formula & system & functional & remark & net Bader charge of the cobalt atom in the ground state [e] & Bader charge on Co in the core-hole state, including the charge of the hole [e] \\
\hline
bare CoSi2(111), ending in a Si-Co-Si trilayer & surface Co atom (bonded to 7 Si, and to Co of the adsorbate; 0.7 Å below the adsorbate-free surface's top heavy atom) beside reacted Co(CO)3(NO) (split into C2CoNO3 (on Co and Si) and CO (on Co)), coverage 0.91 per nm² & r2SCAN on r2SCAN+rVV10 geometries & other products may be lower & -1.27 & -0.94 \\